Task: estimate the HSE06 hybrid DFT result for FeO6OsSr (#149) (remark: doubtful: it includes the strain energy of another functional's geometry).
Answer: mixing energy relative to SrOs2O6 and SrFe2O6 in the P-31m structure -102.0 meV atom⁻¹